Task: estimate the HISS result for a Si vacancy near the interface of SiO2 on 4H-SiC(11-20) (5.3 Å into the 4H-SiC from interface 1, at a site bonded to 4 C) (remark: one site in one model; a metastable level in HSE06; the defect moves or rebonds away from this site; the same calculation in HSE06 missed its lab check).
Answer: Et − Ev (+1/0), 4H-SiC 2.38 eV and Et − Ev (0/-1), 4H-SiC 1.86 eV